Q: What does DFT (PBEsol) give for hexagonal CeSn(10$\bar{1}$0) (P6$_3$/mmc) (11.3 Å film)?
A: The surface energy per unit area is 0.61 J/m^2.

Task: estimate the WC result for cobalt substituting for zinc (Co$_{Zn}$) in cubic OZn (F$\bar{4}$3m) (1 in 16).
Answer: total magnetic moment per cell 3.074 μ_B and largest on-site spin moment 2.570 μ_B

Task: estimate the AM05 result for monoclinic O$_4$RhTa (P2/c).
Answer: computed width of the largest electronic gap close to E$_F$ 0.473 eV and computed energy gap between occupied and unoccupied states 0.473 eV

Task: estimate the DFT (PBEsol) result for rhombohedral dysprosium gold aluminum silicide (Dy2AuAl6Si4) (R-3m, rhombohedral) (remark: not the ground state).
Answer: net magnetization 0.70 μ_B/atom

Task: estimate the DFT-LDA result for chalcopyrite As$_2$MgSi (I$\bar{4}$2d).
Answer: cell volume per atom 22.8 Å^3/atom

Task: estimate the DFT (r2SCAN) result for the (101) surface of MgGa2Te4 (I-42m) (5.4 Å film).
Answer: surface energy per unit area 0.34 J/m^2

Q: What does DFT (r2SCAN) give for tetragonal Mo$_4$TaW$_4$(100) (I4/mmm) (18.9 Å film)?
A: The work function is 4.13 eV.

Task: estimate the DFT (PBEsol) result for platinum substituting for magnesium (Pt$_{Mg}$) in zinc-blende MgSe (F$\bar{4}$3m) (1 in 27).
Answer: substitutional energy 4.27 eV

Task: estimate the r²SCAN+rVV10 result for Cl substituting for O in BaMnCO3F2 (P63/m) (1 in 18).
Answer: total magnetic moment per cell 29 μ_B and largest on-site spin moment 4.315 μ_B

Task: estimate the SCAN+rVV10 result for bismuth substituting for hafnium (Bi$_{Hf}$) in tetragonal ordered Hf$_{0.5}$Zr$_{0.5}$O$_2$ (I4$_1$md) (1 in 4).
Answer: total magnetic moment per cell 1 μ_B and largest on-site spin moment 0.221 μ_B

Task: estimate the hybrid DFT (HSE06) result for η-N$_2$Ti$_3$(11$\bar{2}$0) (8.9 Å film).
Answer: computed energy gap 0.00 eV

Task: estimate the DFT (r2SCAN) result for monoclinic Cd$_2$SeTe$_2$Zn(010) (Cm) (4.4 Å film).
Answer: ionisation energy 5.74 eV

Task: estimate the DFT (PBEsol) result for orthorhombic Ce$_2$Ni$_2$Sn(010) (Immm) (8.6 Å film).
Answer: work function 3.98 eV

Q: What does MS1 give for selenium substituting for sulfur (Se$_{S}$) in trigonal Cd$_3$STe$_2$ (P3m1) (1 in 4)?
A: The computed width of the largest electronic gap close to E$_F$ is 0.485 eV and the computed energy gap between occupied and unoccupied states is 0.485 eV.

Q: What does DFT (r2SCAN) give for V2MoSi (P42/mmc)?
A: The bulk modulus B$_0$ is 228 GPa.

Task: estimate the r²SCAN+rVV10 result for VW3Co4Ge4 (Pm).
Answer: DOS near E$_F$ (about ±0.4 eV) 0.662 states/eV per atom and VCoGe–WCoGe mixing energy (Pnma endmembers as reference) -7.998 meV per atom

Q: What does MACE-MPA-0 (machine-learned potential) give for a neutral missing palladium atom (v$_{Pd}$) (site 2 of 4) in orthorhombic Co$_2$Fe$_3$Ni$_3$Pd$_4$ (Pmm2) (48-atom cell, from the pure elements)?
A: The defect formation enthalpy ΔH$_f$ is 1.99 eV.

Q: What does DFT (r2SCAN) give for orthorhombic AsTa (Pnma)?
A: The DOS near E$_F$ (about ±0.4 eV) is 0.358 states/eV per atom.

Q: What does hybrid DFT (HSE06) give for trigonal AsAuLa(11$\bar{2}$0) (P3m1) (6.6 Å film)?
A: The DOS near E$_F$ (about ±0.2 eV) is 0.338 states/eV per atom.

Task: estimate the DFT (r2SCAN) result for TiSiC2 (P-4m2).
Answer: E$_f$ -0.19 eV atom⁻¹

Task: estimate the DFT (r2SCAN) result for hexagonal BaGe$_2$Rh$_3$ (P6/mmm).
Answer: DOS near E$_F$ (about ±0.4 eV) 0.342 states/eV per atom

Q: What does hybrid DFT (HSE06) give for Ta3FeS6 (P6322)?
A: The largest on-site spin moment is 1.351 μ_B.

Task: estimate the hybrid DFT (HSE06) result for monoclinic ClCs$_5$F$_4$(110) (C2/m) (8.1 Å film).
Answer: mean NN distance 2.805 angstrom, vertical distance between the film's topmost and bottommost nuclei 7.512 angstrom and shortest interatomic distance 2.658 angstrom

Q: What does DFT (PBEsol) give for the (010) surface of Hf2PtAu (P21/m) (8.7 Å film)?
A: The DOS near E$_F$ (about ±0.2 eV) is 0.804 states/eV per atom.